Simulation summary

Crystal	Symmetry	System	Theory	Atomic volume [A^3/atom]
monoclinic AlLaSSe	Pm, no. 6	-	rSCAN	23.8
tetragonal SrAl2Te4 (strontium aluminum telluride)	I422, no. 97	-	r2SCAN	33.9
tetragonal GaAl2As3 (gallium aluminum arsenide)	I-4m2, no. 119	-	PET-OMat-S (machine-learned potential)	23.6
tetragonal Na2LiInI4 (sodium lithium indium iodide)	I4/mmm, no. 139	-	r2SCAN	35.0
rhombohedral BeCd2ZnS4 (beryllium cadmium zinc sulfide)	R3m, no. 160	uniaxial strain ∥ [11-20]: +2.4%	PET-OMAD-S+D3(BJ) (machine-learned potential)	20.1
orthorhombic Al3Cu2PdScZr2	Amm2, no. 38	-	SCAN+rVV10	16.6
HfRuIrAl	F-43m	+1% uniaxial strain along [111]	r2SCAN	15.3
orthorhombic ordered Hf0.5Zr0.5B2	Pmmm, no. 47	-	WC	9.9
monoclinic Li2SSnTe3Zn	Cm, no. 8	-	PBEsol	27.5
trigonal ordered Mo0.5W0.5SiC2	P3m1, no. 156	-	r2SCAN+SOC	11.5
trigonal BrI5P3Rh3	P31m, no. 157	-	HSE06+D3(BJ)	23.8
orthorhombic K3S2SbSe2	Fmm2, no. 42	-	PET-OMAD-S+D3(BJ) (machine-learned potential)	27.4
trigonal Ca-La-Ir compound CaLaIr	P3m1, no. 156	-	HSE06	33.4
tetragonal ordered W0.5Mo0.5Pt2	P4/mmm, no. 123	uniaxial strain ∥ [001]: +0.8%	PBEsol	15.1
orthorhombic Cu2Se3Si	Imm2, no. 44	at 0.5 GPa	optB88-vdW	21.9
rhombohedral Na2LiRhCl6 (sodium lithium rhodium chloride)	R3, no. 146	uniaxial strain ∥ [0001]: -0.8%	vdW-DF	25.0